Within PBEsol+D3(BJ), orthorhombic sodium hydroxide (biaxial ε∥ = +4.5%, (001) plane) is found to have a hole effective mass mh* harmonically averaged over directions of 1.333 m_0.
CaSO4 [Cmcm] was studied in LDA+U (remark: doubtful), where its hole effective mass mh* harmonically averaged over directions equals 2.442 m_0.
Ge5Si9 [R3m, no. 160] ((10-10) biaxial strain, ε∥ = +1%, ε⊥ = 0) was studied in GGA-PBEsol (remark: doubtful: the gap is so narrow that the bands may be inverted), where its hole effective mass mh* harmonically averaged over directions equals 0.159 m_0.
Cd2BeSeTe2 [P3m1] was studied in r²SCAN+rVV10, where its hole effective mass mh* harmonically averaged over directions equals 0.277 m_0.
Within r²SCAN+D3(BJ), Sb4S3Se3 [P2/m, no. 10] is found to have a hole effective mass mh* harmonically averaged over directions of 0.443 m_0.
Within PW91, AlBN2 [Cm, no. 8] (biaxial ε∥ = -1%, (001) plane) (remark: doubtful) is found to have a hole effective mass mh* harmonically averaged over directions of 0.942 m_0.
Within GGA-PBEsol, ferroelectric lithium niobate [R3c, no. 161] (+2% [11-20] uniaxial strain) (remark: doubtful) is found to have a hole effective mass mh* harmonically averaged over directions of 1.957 m_0.
Within LDA, TiSn2GeO8 [Cmm2, no. 35] (keeping the HfSn2GeO8 lattice) is found to have a hole effective mass mh* harmonically averaged over directions of 1.535 m_0.